DFT results

1. B2 cobalt aluminide, substitutional Zn on the Al site, 1 in every 16 substituted: optB88-vdW DOS near E_F (about ±0.4 eV) 0.434 states/eV per atom